DFT results

## diamond cubic elemental silicon [Fd-3m, no. 227], O-Au pair (O_{i}–Au_{Si}), charge 0, spin 1/2, about Cs symmetry, nucleus: Si with 1 O at 1.62 Å, 2 Si at 2.33 Å and 1 Au at 2.42 Å, 3.99 Å from the atom with the most spin
HSE06 results
remark: the isotropic part lacks core polarization
smallest-magnitude principal value of the ²⁹Si hyperfine tensor: 12.4 MHz
²⁹Si A-tensor principal component of second-largest magnitude: 12.4 MHz
²⁹Si principal hyperfine coupling constant of largest magnitude: 14.6 MHz